Calculated properties

r²SCAN gives AlAuAgPd (P4mm) an interband ε2 (0.5 eV) of 79, an interband ε2 (0.75 eV) of 37, an interband ε2 (1 eV) of 30, an interband ε2 (1.25 eV) of 30, an interband ε2 (1.5 eV) of 20 and an interband ε2 (2 eV) of 6.8.
r²SCAN predicts that Pt2NiGe (Fmmm) has a states at the Fermi level of 0.25 per eV per atom.